hydroxylated α-Al2O3(0001) (5.1 terminal OH/nm², 5.1 bridging OH/nm²), surface Al atom (bonded to 4 O, and to O of the adsorbate; 1.6 Å below the adsorbate-free surface's top heavy atom) beside intact adsorbed MeOH, surface coverage 0.73 nm⁻² by r2SCAN on r2SCAN+rVV10 geometries (remark: a bond of the surface opens) -> ground-state partial charge on Al from Bader analysis 2.50 e, final-state Bader charge of Al, including the core-hole charge 2.97 e